Simulation summary

* tetragonal BaRh<sub>4</sub>Ge<sub>4</sub> in No. 87: DFT (r2SCAN) formation enthalpy -0.60 eV per atom
* cubic perovskite barium lithium hydride: DFT-PBE magnetic moment 0.00 μ_B/atom
* tetragonal BaMn<sub>2</sub>SbP in No. 107: a study of an altermagnet's splitting in HSE06 (with r²SCAN's k-mesh correction) (remark: from a coarse k-mesh) average altermagnetic splitting ⟨ΔE⟩ from HSE06 0.129 eV
* monoclinic Yb<sub>6</sub>Ni<sub>3</sub>Al<sub>7</sub>O<sub>24</sub> in No. 15: r²SCAN+U mean atomic volume 10.7 Å3/atom